Within PBEsol on HSE06 geometries, the mean line of the regular Ge atoms inside the Si0.5Ge0.5 in a stack of HfO2/SiO2 on Si0.5Ge0.5(001) pseudomorphically strained to Si (remark: one small model of the interface; the alloy is an ordered stand-in) is found to have a site-to-site standard deviation of the initial-state Ge 2p binding energy shift of 0.04 eV.